Simulation summary

| formula | space group | system | theory | remark | result |
|---|---|---|---|---|---|
| gold (Au) | Fm-3m | in shear on (111) along [1-10], other stresses relaxed | r2SCAN | so low a stress is rough, and there may be a later peak | true (Cauchy) shear stress when sheared by 9.4% 0.63 GPa; true (Cauchy) shear stress when sheared by 10.5% 0.60 GPa; true (Cauchy) shear stress when sheared by 14% 0.48 GPa |
| magnesium aluminium oxide (MgAl2O4) | Fd-3m | spinel structure, in shear on (111) along [11-2], other stresses relaxed | PBEsol | - | true (Cauchy) shear stress when sheared by 21% 8.78 GPa; true (Cauchy) shear stress when sheared by 24.5% 9.57 GPa; true (Cauchy) shear stress when sheared by 28% 10.7 GPa; true (Cauchy) shear stress when sheared by 31.5% 12.4 GPa |
| germanium (Ge) | Fd-3m | ordered Be-for-Ge substitution (1 per 16 Ge sites), neutral Ge15Be cell of symmetry F-43m, in shear on (111) along [11-2], other stresses relaxed | PBEsol | - | true (Cauchy) shear stress when sheared by 36.8% 4.61 GPa; true (Cauchy) shear stress when sheared by 38.5% 4.34 GPa |
| zinc telluride (ZnTe) | F-43m | in shear on (111) along [11-2], other stresses relaxed | RPBE | - | true (Cauchy) shear stress when sheared by 1.4% 0.23 GPa; true (Cauchy) shear stress when sheared by 3.5% 0.57 GPa; true (Cauchy) shear stress when sheared by 7% 1.07 GPa; true (Cauchy) shear stress when sheared by 10.5% 1.51 GPa; true (Cauchy) shear stress when sheared by 14% 1.88 GPa; true (Cauchy) shear stress when sheared by 17.5% 2.19 GPa |
| Ti2AlN | P63/mmc | MAX-phase structure, in shear on (10-10) along [-12-10], other stresses relaxed | r2SCAN | - | true (Cauchy) shear stress when sheared by 21% 21.3 GPa; true (Cauchy) shear stress when sheared by 24.5% 22.2 GPa; true (Cauchy) shear stress when sheared by 26.2% 22.1 GPa; true (Cauchy) shear stress when sheared by 28% 20.8 GPa |
| tantalum(IV) carbide (TaC) | Fm-3m | in shear on (111) along [11-2], other stresses relaxed | r2SCAN | - | true (Cauchy) shear stress when sheared by 1.4% 3.77 GPa; true (Cauchy) shear stress when sheared by 3.5% 9.32 GPa; true (Cauchy) shear stress when sheared by 7% 17.7 GPa; true (Cauchy) shear stress when sheared by 10.5% 25.8 GPa |
| zirconium disulphide (ZrS2) | P-3m1 | 1T polytype, in shear on (0001) along [-1100], other stresses relaxed | rev-vdW-DF2 | the indices depend on the axes' setting, which may be turned 180° about c from the usual one | true (Cauchy) shear stress when sheared by 17.5% 0.78 GPa |
| indium monoarsenide (InAs) | F-43m | in shear on (110) along [1-10], other stresses relaxed | RPBE | - | true (Cauchy) shear stress when sheared by 21% 2.97 GPa; true (Cauchy) shear stress when sheared by 24.5% 3.30 GPa; true (Cauchy) shear stress when sheared by 28% 3.57 GPa; true (Cauchy) shear stress when sheared by 31.5% 3.80 GPa; true (Cauchy) shear stress when sheared by 35% 3.99 GPa; true (Cauchy) shear stress when sheared by 38.5% 4.04 GPa |
| trimolybdenum silicide (Mo3Si) | Pm-3n | Cr3Si-type structure, in shear on (001) along [010], other stresses relaxed | RPBE | past the first instability in r2SCAN | true (Cauchy) shear stress when sheared by 31.5% 21.3 GPa; true (Cauchy) shear stress when sheared by 35% 21.5 GPa; true (Cauchy) shear stress when sheared by 38.5% 21.3 GPa; true (Cauchy) shear stress when sheared by 42% 20.5 GPa |
| aluminium nitride (AlN) | P63mc | ordered Bi-for-N substitution (1 per 8 N sites), wurtzite structure, neutral Al8N7Bi cell of symmetry P3m1, in shear on (10-10) along [-12-10], other stresses relaxed | PBEsol | - | true (Cauchy) shear stress when sheared by 1.4% 1.06 GPa; true (Cauchy) shear stress when sheared by 3.5% 2.61 GPa; true (Cauchy) shear stress when sheared by 7% 4.96 GPa; true (Cauchy) shear stress when sheared by 10.5% 6.72 GPa; true (Cauchy) shear stress when sheared by 14% 7.55 GPa; true (Cauchy) shear stress when sheared by 17.5% 7.97 GPa |
| scandium(III) nitride (ScN) | Fm-3m | in shear on (110) along [1-10], other stresses relaxed | PBEsol | - | true (Cauchy) shear stress when sheared by 1.4% 2.23 GPa; true (Cauchy) shear stress when sheared by 3.5% 5.52 GPa |
| boron monophosphide (BP) | F-43m | in shear on (111) along [11-2], other stresses relaxed | RPBE | - | true (Cauchy) shear stress when sheared by 21% 20.8 GPa; true (Cauchy) shear stress when sheared by 24.5% 22.1 GPa; true (Cauchy) shear stress when sheared by 28% 23.2 GPa; true (Cauchy) shear stress when sheared by 31.5% 23.9 GPa; true (Cauchy) shear stress when sheared by 35% 24.6 GPa; true (Cauchy) shear stress when sheared by 38.5% 25.4 GPa |